According to r2SCAN, Ni2InAl [P63/mmc, no. 194] has an average volume per atom of 14.1 Å³/atom.